Computed values

Crystal & Symmetry & System & Method & Result \\
\hline
rhombohedral Y₂Fe₁₇ & R3̄m & neutral iron vacancy (13-fold site), supercell size: 38 atoms & r²SCAN & mean outward relaxation of the nearest neighbours around the defect 0.015 angstrom; largest displacement magnitude among host-lattice atoms 0.318 angstrom \\
ZrTiCu & - & (110)-oriented film, thickness ≈ 9 Å & HISS & DOS near E_F (about ±0.2 eV) 0.972 states/eV per atom \\